Calculated properties

formula  symmetry  functional  color coordinate L*  CIE a*  color parameter b*  C*
ScMgZr2N  P4/mmm  r²SCAN  75  -3  -1  3
monoclinic Ti2IrSe6  C2/m  r2SCAN+rVV10  68  -4  2  5
CaScAu2  P4/mmm  r²SCAN  72  5  4  6
tetragonal Sc2Ir5ZnSi2  P4/mbm  r²SCAN  79  0.00  8  8
orthorhombic Ni5GaAs2  Immm  r²SCAN  79  3  10  10
monoclinic Ca2ZrTiAs4  P2/m  r²SCAN  65  7  -3  8
TaNiP  P21/m  r²SCAN  75  0.00  -2  2
hexagonal Ce3Ru4Al12  P6_3/mmc  r²SCAN  76  -1  3  3
tetragonal Sr2FeHfO6  P4/mmm  r2SCAN+U  46  1  -12  12
ScAgAuGa  F-43m  r²SCAN  82  3  14  14
dhcp Gd  -  r²SCAN  76  -1  1  2
orthorhombic La3Ni2Cu3  Cmcm  r²SCAN  80  0.00  2  2
orthorhombic Ca2MgPtAl3Ge2  Amm2  r²SCAN  78  3  0.00  3
tetragonal Sc4Mg3Rh  P4/mmm  r²SCAN  76  1  3  3
rhombohedral La6RuRh2Pt  R3  r²SCAN  76  0.00  0.00  0.00
C40 TaGe2  -  r²SCAN  80  -2  1  2
orthorhombic YRhGe  Cmcm  r²SCAN  80  -3  5  6
Ti7Ga2  P-3m1  r²SCAN  78  -2  1  2
tetragonal HfRh4Zn2Ge  P4/mmm  r²SCAN  77  -4  1  5
monoclinic NbNi4Ga  C2/m  r²SCAN  79  0.00  -2  2
tetragonal Mg4AuBi  P4/mmm  r²SCAN  70  -2  -8  8
monoclinic Ba2ZnInN  P2_1/m  r2SCAN+rVV10  70  -11  10  15
orthorhombic U  -  r²SCAN  86  -1  1  1
trigonal Bi3Te2Se  P-3m1  r2SCAN+rVV10  84  0.00  -6  6
cubic V2MnIr  F-43m  r²SCAN  83  -1  1  2
monoclinic MgPd3B  C2  r²SCAN  79  1  5  5
Zn6InGa6  Immm  r²SCAN  95  0.00  0.00  0.00
orthorhombic Ti3Mo2Ir  Cmmm  r²SCAN  81  -1  5  5
trigonal TaRe3Be8  P3m1  r²SCAN  77  2  0.00  2
orthorhombic Y2PtCuAl4  Amm2  r²SCAN  79  0.00  2  2
hexagonal ZrIr3B4  P6_3/m  r²SCAN  75  -2  3  3
orthorhombic Ba3Ni3Ga8  Immm  r²SCAN  77  1  6  6